Simulation summary

## In2Mg(010) (C2/m), 10.8 Å film
r2SCAN+D3(BJ) results
work function φ: 4.07 eV